DFT results

MACE-MPA-0 (machine-learned potential) gives Cd2SnO4 in C2/m a lowest optical phonon at the zone centre (negative if imaginary) of 68.51 cm⁻¹.
r2SCAN predicts that CrNi₆Sn in P4/mmm, tetragonal has a density of states within about 0.4 eV of the Fermi level of 1.031 states/eV per atom, a spin polarisation near the Fermi level of 38.92 % and a largest spin moment on one atom of 2.469 μB.
r2SCAN+SOC gives Zr_Si⁰ in Zr₂PtSi₂ in Immm, orthorhombic (simulation box of 35 atoms) a density of states within about 0.4 eV of the Fermi level of 0.505 states/eV per atom.
r2SCAN gives ordered PbS₀.₄Se₀.₆ (010) in Immm, orthorhombic (12.1 Å thick) a surface energy of 0.18 J/m2.